According to DFT-r2SCAN, a neutral phosphorus-on-antimony antisite (site 2 of 5) in Al1 In5 P1 Sb5 in P1 (36-atom host supercell, chemical potentials taken from the elemental phases) has a formation energy of -0.04 eV.
At the DFT-PBEsol level, a neutral niobium-site vacancy in C1 N1 Nb2 in Cmc2_1 (32-atom host supercell, chemical potentials taken from the elemental phases) shows a formation energy of 4.63 eV.
According to PET-MAD-S 1.6 (machine-learned potential), a neutral cadmium-site vacancy (site 2 of 3) in Cd3 Mg2 S8 Zn3 in Pm (32-atom host supercell, chemical potentials taken from the elemental phases) has a formation energy of 4.41 eV.
According to DFT-r2SCAN, a neutral nitrogen-site vacancy (site 1 of 4) in Al5 Ga1 N4 P2 in P3m1 (36-atom host supercell, chemical potentials taken from the elemental phases) has a formation energy of 5.57 eV.
At the DFT-HSE06 level, a neutral hafnium-on-indium antisite in Hf4 In1 N2 Zn1 in P-6m2 (32-atom host supercell, chemical potentials taken from the elemental phases) (remark: doubtful: it includes the strain energy of another functional's geometry) shows a formation energy of 1.04 eV.
According to DFT-HSE06, a neutral Nb-on-Sc antisite in ScNb2Rh9 in P4/mmm (48-atom cell, from the pure elements) (remark: doubtful: it includes the strain energy of another functional's geometry) has a formation energy of 0.13 eV.
According to DFT-HSE06, a neutral bismuth-site vacancy in Bi1 Na1 O6 Sc2 in R3 (40-atom host supercell, chemical potentials taken from the elemental phases) (remark: doubtful: it includes the strain energy of another functional's geometry) has a formation energy of 9.68 eV.
According to DFT-r2SCAN, a neutral silicon-site vacancy (next to 4 Mo, 2 Si and 4 Ta) in Mo2 Si3 Ta2 W1 in C2/c (32-atom host supercell, chemical potentials taken from the elemental phases) has a formation energy of 2.72 eV.
At the DFT-HSE06 level, a neutral rhodium-site vacancy in Rh3 Ta4 in P6/mmm (supercell of 28 atoms, under rhodium-rich conditions) (remark: doubtful: it includes the strain energy of another functional's geometry) shows a formation energy of 3.70 eV.
At the r2SCAN+rVV10 level, a neutral rhenium-on-tantalum antisite (site 2 of 2) in Re1 Se8 Ta3 in Imm2 (24-atom host supercell, chemical potentials taken from the elemental phases) shows a formation energy of 0.85 eV.
At the DFT-PBEsol level, a neutral germanium-site vacancy (site 3 of 3) in Ge5 Sn1 Te6 in Pm (24-atom host supercell, chemical potentials taken from the elemental phases) (remark: doubtful) shows a formation energy of 0.57 eV.
At the DFT-PBEsol level, a neutral oxygen-site vacancy (site 2 of 3) in F1 O3 P1 Sr1 in P2_1/c (24-atom host supercell, chemical potentials taken from the elemental phases) shows a formation energy of 4.41 eV.
According to DFT-PBEsol, a neutral oxygen-site vacancy (site 4 of 4) in kaliochalcite (KH3Cu2S2O10) (36-atom host supercell, chemical potentials taken from the elemental phases) has a formation energy of 2.77 eV.
According to PBEsol+D3(BJ), a neutral carbon-site vacancy in C1 Si6 Sn1 in P1 (32-atom host supercell, chemical potentials taken from the elemental phases) (remark: doubtful: it includes the strain energy of another functional's geometry) has a formation energy of -0.81 eV.
According to rVV10, a neutral Te vacancy (next to 1 Ge and 2 Sn) in Sn2Ge2STe3 in Pm (32-atom cell, from the pure elements) has a formation energy of 1.53 eV.
At the DFT (LDA) level, a neutral C vacancy (site 1 of 6) in VSiC2 in P3m1 (48-atom cell, from the pure elements) (remark: doubtful: it includes the strain energy of another functional's geometry) shows a formation energy of 1.33 eV.
According to r2SCAN+rVV10+SOC, a neutral In vacancy (site 4 of 6) in In6AlP3As4 in Cm (42-atom cell, from the pure elements) (remark: doubtful: it includes the strain energy of another functional's geometry) has a formation energy of 2.00 eV.
According to optB88-vdW, a neutral bismuth-site vacancy in Bi2 Sb2 Se1 Te5 in C2/m (30-atom host supercell, chemical potentials taken from the elemental phases) (remark: doubtful: it includes the strain energy of another functional's geometry) has a formation energy of 2.56 eV.
According to DFT-HSE06, a neutral chromium-on-titanium antisite (site 1 of 2) in Ag1 Cr1 S4 Ti1 in P2 (28-atom host supercell, chemical potentials taken from the elemental phases) (remark: doubtful: it includes the strain energy of another functional's geometry) has a formation energy of 2.37 eV.
At the DFT-PBEsol level, a neutral native aluminum interstitial in Ag3 Al4 in R3 (supercell of 28 atoms, under aluminum-rich conditions) shows a formation energy of 2.23 eV.
At the DFT-HSE06 level, a neutral arsenic-site vacancy (site 1 of 2) in As3 S2 Sb1 Sc6 in P-1 (36-atom host supercell, chemical potentials taken from the elemental phases) (remark: doubtful: it includes the strain energy of another functional's geometry) shows a formation energy of 3.79 eV.
According to DFT-PBEsol, a neutral palladium-site vacancy (next to 10 Pd and 2 Pt) in Pd7 Pt2 in P-31m (supercell of 27 atoms, under palladium-rich conditions) has a formation energy of 1.39 eV.
At the DFT (LDA) level, a neutral Ga vacancy (site 5 of 8) in Ga8PAs4Sb3 in Cm (32-atom cell, from the pure elements) (remark: doubtful: it includes the strain energy of another functional's geometry) shows a formation energy of 2.37 eV.
At the TM level, a neutral hydrogen-site vacancy in H1 K1 Rb2 Te1 in P4/mmm (40-atom host supercell, chemical potentials taken from the elemental phases) (remark: doubtful: it includes the strain energy of another functional's geometry) shows a formation energy of 1.21 eV.